DFT results

Compound & Case & Method & Remark & Bader charge of the reacting Ru atom at the transition state [e] & Bader charge of the reacting N atom at the transition state [e] & Bader charge of the reacting Al atom at the transition state [e] & Bader charge of the reacting C atom at the transition state [e] \\
\hline
bare Ru(0001) & reaction [C6H6N]* + Al(iBu)3 → iBu* + [C6H6N]Al(iBu)2* (Al(iBu)3 = triisobutylaluminium) at a full inhibitor layer of aniline (bound by aniline → C6H6N* + ½ H2; 1.9 per nm²), 1.57 nm² cell & r2SCAN+rVV10 & an unconfirmed saddle & 0.09 & -1.39 & 2.38 & -0.50 \\